Simulation summary

diamond cubic Si (space group Fd-3m), N on Si's site, charge +1, atom: Si with 1 N at 2.02 Å and 3 Si at 2.41 Å, 2.0 Å from the defect; HSE06 ΔSCF on r2SCAN geometries (remark: such values missed their lab check; one k-point can split like atoms by about 0.3 eV; the frozen core may make Si's shifts 10 to 20% too large); ΔEB(Si 2p) relative to the perfect crystal: 1.52 eV
SiO2 film on the Si(001) substrate in model 2, Si atom (bonded to 2 O at 1.60 to 1.62 Å, 1 N at 1.72 Å and 1 Si at 2.39 Å; bonded to the added N; 0.6 Å into the Si from the interface) at a regular Si-Si bond with added H and NH2 (charge 0; 0.4 Å into the Si from the interface) in a stack; r2SCAN ΔSCF on HSE06 geometries (remark: atoms' shifts narrowly missed their lab check; one small model of the interface; the frozen core made Si's shifts 12% too large in test molecules); Si 2p CLS vs. the average BE inside defect-free Si: 2.17 eV
SiO2 on the polar planes of SiC (4H polytype), Si atom (bonded to 3 O at 1.61 to 1.64 Å and 1 C at 1.87 Å; 3.8 Å from the defect's centre; 1.2 Å into the amorphous SiO2 from the interface at the C face (000-1) of 4H-SiC) at interstitial H (charge +1; at the interface at the C face (000-1) of 4H-SiC) in a stack; PBEsol ΔSCF on HSE06 geometries (remark: atoms' shifts narrowly missed their lab check; one small model of the interface; the frozen core made Si's shifts 12% too large in test molecules); XPS binding-energy shift of Si 2p from the same atom's defect-free value: 0.54 eV; ΔEB^initial(Si 2p) vs. the same atom without the defect: 0.56 eV; final-state contribution to the Si 2p core-level shift relative to the same atom without the defect: -0.02 eV